DFT results

## amorphous Ta2O5 with 4.7 OH per nm², N atom (in C4H14N2OZr; bonded to H, 2 C and Zr; donating an H bond to O) of the adsorbed product of the step O-Zr(NMe2)3* + H2O → O-Zr(NMe2)2(OH)* + HNMe2 (earlier: Zr(NMe2)4 binds at O-H and loses NMe2 as HNMe2), coverage 0.79 per nm²
r2SCAN ΔSCF on r2SCAN+rVV10 geometries results
remark: not checked against measurements; one small patch, and a learned potential made the glass; the surface is metastable, as it has a lower form; one NMe2 had taken a further hydrogen beforehand, which the equation doesn't show; the product may have lower forms
ΔE_b(N 1s) vs. gas-phase Zr[N(CH3)2]4 (N bonded to 2 C and Zr): 1.88 eV
initial-state contribution to the N 1s core-level shift relative to N bonded to 2 C and Zr in gas-phase Zr(NMe2)4: 2.21 eV
final-state effect in the N 1s core-level binding energy shift with respect to N coordinated to 2 C and Zr in gas-phase TDMAZ: -0.33 eV

## zircon-type ZrSiO₄, N substitutional on O paired with a F substitutional on O, charge 0, atom: N with 1 Si at 1.62 Å and 2 Zr at 2.08 to 2.14 Å, part of the defect
r2SCAN ΔSCF results
remark: such values missed their lab check
N 1s core-level binding energy shift relative to substitutional N on the O site in charge state -1: 0.67 eV
initial-state contribution to the N 1s core-level shift relative to substitutional N on the O site in charge state -1: 0.58 eV
final-state relaxation contribution to the N 1s BE shift (reference: N on the O sublattice at charge -1): 0.09 eV

## β-Si3N4(0001) with 6.0 NH2 and 6.0 NH per nm², N atom (in C4H13N2Si; bonded to 2 H and Si) of the adsorbed product of the step N-SiH2(NEt2)* + NH2 → N-SiH(NH2)(NEt2)* + H (earlier: SiH2(NEt2)2 binds at N-H and loses NEt2 as HNEt2), coverage 0.67 per nm²
PBEsol ΔSCF on r2SCAN+rVV10 geometries results
remark: not checked against measurements; the product may have lower forms
shift in N 1s binding energy relative to N bonded to 2 C and Si in the gas-phase SiH2(NEt2)2 molecule: -1.02 eV

## Ru(0001) surface with a 1/4 ML p(2×2) oxygen adlayer in hcp hollow sites, N atom (bonded to 2 C and Si) of intact adsorbed SiH2(NEt2)2, adsorption density 0.57 nm⁻²
RPBE ΔSCF on r2SCAN+rVV10 geometries results
remark: not checked against measurements; partly dissociated, with a bond stretched by over 18%; at best metastable, as a reacted form is lower; a bond of the surface opens
core-level N 1s binding-energy shift (relative to N bonded to 2 C and Si in gaseous SiH2(NEt2)2, after adding the adsorbate-free surface's work function): -0.31 eV

## amorphous InGaZnO₄ with a surface OH density of 6.9 nm⁻², N atom (in C4H13N2OTi; bonded to 2 C and Ti) of the adsorbed product of the step O-Ti(NMe2)3* + H2O → O-Ti(NMe2)2(OH)* + HNMe2 (earlier: Ti(NMe2)4 binds at O-H and loses NMe2 as HNMe2), adsorption density 0.86 nm⁻²
r2SCAN ΔSCF on r2SCAN+rVV10 geometries results
remark: not checked against measurements; one small patch, and a learned potential made the glass; the surface is metastable, as it has a lower form; the product may have lower forms
N 1s core-level shift with respect to N bound to 2 C and Ti in gaseous Ti(NMe2)4: -0.14 eV
initial-state part of the N 1s shift (relative to N bonded to 2 C and Ti in gaseous Ti(NMe2)4): 0.75 eV
final-state (screening) part of the N 1s shift (relative to N bonded to 2 C and Ti in gaseous Ti(NMe2)4): -0.89 eV

## Si₃N₄ film on the Si(001) substrate, N atom (bonded to 3 Si at 1.71 to 1.83 Å; 3.1 Å from the defect's centre; 0.4 Å into the Si from the interface) at an N vacancy with added 2 F (charge +1; 0.2 Å into the Si from the interface) in a stack
HSE06 ΔSCF results
remark: atoms' shifts narrowly missed their lab check; one small model of the interface; includes this model's interface dipole
N 1s BE shift (reference: mean peak position inside the amorphous Si₃N₄, defect absent): 0.31 eV

## bare C54-TiSi2(001), N atom (bonded to 2 C and Ti, and to Ti of the surface; one of 2 alike) of intact adsorbed Ti(NMe2)4, coverage 0.64 per nm²
RPBE ΔSCF on r2SCAN+rVV10 geometries results
remark: not checked against measurements; the thin slab distorts; the surface is metastable, as it has a lower form; partly dissociated, with a bond stretched by over 18%
N 1s binding energy shift with respect to N bound to 2 C and one Ti in gas-phase TDMAT (work function of the adsorbate-free surface added): -1.04 eV

## hydroxylated (001) face of monoclinic-phase HfO₂ bearing 7.6 bridging OH groups per square nanometer, N atom (bonded to H and 2 C, and to Hf of the surface) of intact adsorbed HNMe2, adsorption density 0.95 nm⁻²
r2SCAN ΔSCF on r2SCAN+rVV10 geometries results
remark: not checked against measurements
N 1s binding energy shift referenced to N bonded to H and 2 C in gaseous HNMe2: 0.05 eV
initial-state part of the N 1s shift (relative to N bonded to H and 2 C in gaseous HNMe2): 1.68 eV
final-state (screening) part of the N 1s shift (relative to N bonded to H and 2 C in gaseous HNMe2): -1.63 eV

## 2H-molybdenum disulfide, N substitutional on S paired with a Cl substitutional on S, 2H polytype, at the measured lattice, charge 0, atom: N with 3 Mo at 1.99 to 2.00 Å, part of the defect
r2SCAN ΔSCF results
remark: such values missed their lab check
N 1s core-level binding energy shift relative to substitutional N on the S site in charge state -1: 0.63 eV
initial-state contribution to the N 1s core-level shift relative to substitutional N on the S site in charge state -1: 0.60 eV
final-state relaxation contribution to the N 1s BE shift (reference: N on the S sublattice at charge -1): 0.03 eV

## HfZrO4 (space group Pc), N on O's site next to Y on Zr's site, polar orthorhombic phase, Hf and Zr in alternate (001) planes, charge 0, on the O site with 2 Hf at 2.04 to 2.13 Å and 1 Zr at 2.17 Å, atom: N with 1 O at 1.55 Å, 2 Hf at 2.13 to 2.14 Å, 1 Y at 2.41 Å and 1 Zr at 2.83 Å, part of the defect
HSE06 ΔSCF on r2SCAN geometries results
remark: such values missed their lab check
N 1s core-level binding energy shift relative to substitutional N on the O site in charge state -1: 2.42 eV

## Al2O3 on GaN(0001), N atom (bonded to 3 Ga at 1.83 to 1.85 Å; 2.2 Å from the defect's centre; 1.3 Å into the GaN from the interface at the Ga face (0001) of GaN) at a Ga vacancy (charge -3; 3.4 Å into the GaN from the interface at the Ga face (0001) of GaN) in a stack
PBEsol ΔSCF on HSE06 geometries results
remark: atoms' shifts narrowly missed their lab check; one small model of the interface; the glass has partly ordered; includes a wider rearrangement of the stack
E_B(N 1s, with defect) − E_B(N 1s, same atom without defect): -2.14 eV
initial-state N 1s binding energy shift relative to the same atom in the defect-free structure: -2.26 eV
final-state component of the N 1s CLS vs. the same atom in the defect-free cell: 0.12 eV

## bare Si0.5Ge0.5(100), with buckled dimers (p(2×2)), N atom (in N2, which has no bond to the surface; bonded to N; one of 2 alike) of reacted N2O (split into N2 (with no bond to the surface) and O (on Si)), coverage 0.82 per nm²
PBEsol ΔSCF on r2SCAN+rVV10 geometries results
remark: not checked against measurements; one random arrangement of the alloy; other products may be lower; less sure, as electrons probably drifted into a level that the hole pulls down; a charge-transfer final state, so the main line may lie higher
chemical shift ΔE_b of the nitrogen 1s binding energy relative to nitrogen bonded to nitrogen in N₂O vapour: -2.75 eV

## bare NiSi(010), in the setting Pnma, whose b is the shortest axis, N atom (bonded to 3 C, and to Si of the surface) of intact adsorbed NMe3, coverage 0.89 per nm²
RPBE ΔSCF on r2SCAN+rVV10 geometries results
remark: not checked against measurements; the thin slab distorts; the surface is metastable, as it has a lower form
core-level N 1s binding-energy shift (relative to N bonded to 3 C in gaseous NMe3, after adding the adsorbate-free surface's work function): 0.91 eV

## wurtzite aluminum nitride (space group P6₃mc), vacant N site paired with a Ca substitutional on Al, charge -2, atom: N with 3 Al at 1.82 to 1.84 Å and 1 Ca at 2.23 Å, 2.2 Å from the defect
PBEsol ΔSCF on r2SCAN geometries results
remark: such values missed their lab check
N 1s BE shift vs. pristine crystal: -1.84 eV

## Si(100)(2×1) with 0.5 ML OH and 0.5 ML H paired on each dimer, with OH confined to one side of the row, N atom (in C12H31MoN4; bonded to H, 2 C and Mo; donating an H bond to O) of reacted Mo(NtBu)2(NMe2)2 (turned into C12H31MoN4 (with H from the slab, on O)), adsorption density 0.42 nm⁻²
HSE06 ΔSCF on r2SCAN+rVV10 geometries results
remark: not checked against measurements; the surface is metastable, as it has a lower form; other products may be lower
N 1s CLS relative to N bonded to 2 C and one Mo in free bis(tert-butylimido)bis(dimethylamido)molybdenum: 1.36 eV

## amorphous SiO2 with 4.1 F per nm², N atom (in C8H24MoN4; bonded to 2 C and Mo; one of 3 alike) of reacted Mo(NMe2)4 (inserted into a surface Si-O bond), coverage 0.69 per nm²
HSE06 ΔSCF on r2SCAN+rVV10 geometries results
remark: not checked against measurements; one small patch, and a learned potential made the glass; the surface is metastable, as it has a lower form; other products may be lower
N 1s core-level shift (CLS) vs. N bonded to 2 C and Mo in gas-phase Mo(NMe2)4: 0.03 eV

## Al₂SiO₅/GaN(0001), N atom (bonded to 1 Ge at 1.80 Å and 3 Ga at 2.00 to 2.08 Å; bonded to the added Ge; 1.5 Å into the GaN from the interface at the Ga face (0001) of GaN) at a Ga dangling bond (backed by three N) with Ge in place of the Ga (charge +2; 1.3 Å into the GaN from the interface at the Ga face (0001) of GaN) in a stack
PBEsol ΔSCF on HSE06 geometries results
remark: atoms' shifts narrowly missed their lab check; one small model of the interface
N 1s BE shift (reference: mean line position inside defect-free GaN): 1.69 eV
initial-state (IS) core-level shift ΔE_IS of N 1s, with the mean binding energy inside the defect-free GaN taken as zero: 1.75 eV
core-hole relaxation part of the N 1s chemical shift with respect to the mean line inside the defect-free GaN: -0.06 eV

## bare Cu(111) surface, N atom (bonded to 2 C and Si) of intact adsorbed SiH2(NEt2)2, adsorption density 0.67 nm⁻²
PBEsol ΔSCF on r2SCAN+rVV10 geometries results
remark: not checked against measurements
core-level N 1s binding-energy shift (relative to N bonded to 2 C and Si in gaseous SiH2(NEt2)2, after adding the adsorbate-free surface's work function): -0.40 eV

## zinc-blende InP (space group F-43m), N on P's site next to Si on In's site, charge +1, atom: N with 1 Si at 1.79 Å and 3 In at 2.39 Å, part of the defect
PBEsol ΔSCF on r2SCAN geometries results
remark: such values missed their lab check; one k-point can split like atoms by about 0.3 eV
N 1s core-level binding energy shift relative to substitutional N on the P site in charge state 0: 0.63 eV

## 4H-silicon carbide, interstitial N paired with a Ti substitutional on Si, 4H polytype, charge -1, on the Si site with 4 C at 1.88 to 1.89 Å and the C site with 4 Si at 1.88 to 1.90 Å, atom: N with 1 C at 1.38 Å, 1 Si at 1.63 Å and 1 Ti at 1.83 Å, part of the defect
HSE06 ΔSCF on r2SCAN geometries results
remark: such values missed their lab check
N 1s core-level binding energy shift relative to substitutional N on the C site in charge state +1: -3.30 eV

## GaN capped with Si₃N₄ on its polar surfaces, N atom (bonded to 1 N at 1.64 Å, 2 Si at 1.78 to 1.82 Å and 1 Ga at 2.06 Å; 2.7 Å from the defect's centre; 1.3 Å into the amorphous Si3N4 from the interface at the Ga face (0001) of GaN) at an N dangling bond (backed by two Si and one Ga) (charge +1; 1.3 Å into the amorphous Si3N4 from the interface at the Ga face (0001) of GaN) in a stack
PBEsol ΔSCF on HSE06 geometries results
remark: atoms' shifts narrowly missed their lab check; one small model of the interface; includes a wider rearrangement of the stack
E_B(N 1s, with defect) − E_B(N 1s, same atom without defect): 2.33 eV
initial-state N 1s binding energy shift relative to the same atom in the defect-free structure: 2.65 eV
final-state component of the N 1s CLS vs. the same atom in the defect-free cell: -0.32 eV

## bare Ge(100) slab with p(2×2) dimer buckling, N atom (bonded to 2 C and Hf) of intact adsorbed HfCp(NMe2)3, adsorption density 0.78 nm⁻²
HSE06 ΔSCF on r2SCAN+rVV10 geometries results
remark: not checked against measurements; partly dissociated, with a bond stretched by over 18%
N 1s core-level shift (CLS) vs. N bonded to 2 C and Hf in gas-phase CpHf(NMe2)3, averaged over 3 such atoms: 0.06 eV

## wurtzite gallium nitride, Mg substitutional on Ga paired with a F substitutional on N, charge -1, atom: N with 3 Ga at 1.88 to 1.92 Å and 1 Mg at 2.02 Å, 2.0 Å from the defect
HSE06 ΔSCF on r2SCAN geometries results
remark: such values missed their lab check
N 1s BE shift vs. pristine crystal: -1.17 eV

## SiO2 on Si3N4, N atom (bonded to 1 H at 1.03 Å and 3 Si at 1.81 to 2.06 Å; 4.8 Å from the defect's centre; 3.2 Å into the amorphous Si3N4 from the other interface) at an N vacancy (charge +1; 5.8 Å into the amorphous Si3N4 from the interface) in a stack
PBEsol ΔSCF on HSE06 geometries results
remark: atoms' shifts narrowly missed their lab check; one small model of the interface; atoms move off their sites; a lower structure may be missing
N 1s BE shift (reference: mean peak position inside the amorphous Si₃N₄, defect absent): 2.30 eV
initial-state part of ΔE_B(N 1s) w.r.t. the mean E_B of interior sites in amorphous Si₃N₄ with the defect absent: 2.45 eV
final-state relaxation component of the nitrogen 1s photoemission shift from the average line inside the amorphous Si₃N₄ before the defect is introduced: -0.15 eV